Calculations on HfZrTi (P-6m2) with DFT-r2SCAN yield a mean Bader charge on hafnium atoms of 0.29 e, a mean Bader charge on zirconium atoms of -0.44 e and a mean Bader charge on titanium atoms of 0.15 e.
With DFT-r2SCAN, we obtain for MgZrAu6 (C2/m) a mean Bader charge on magnesium atoms of 1.65 e, a mean Bader charge on zirconium atoms of 1.87 e and a mean Bader charge on gold atoms of -0.59 e.
Calculations on Pd4SnSb12 (Im-3) with r²SCAN+rVV10 yield a mean Bader charge on palladium atoms of -0.50 e, a mean Bader charge on tin atoms of 0.28 e and a mean Bader charge on antimony atoms of 0.14 e.
With r²SCAN+rVV10, we obtain for CsSrPS4 (P21/m) a mean Bader charge on cesium atoms of 0.84 e, a mean Bader charge on strontium atoms of 1.56 e, a mean Bader charge on phosphorus atoms of 1.62 e and a mean Bader charge on sulfur atoms of -1.00 e.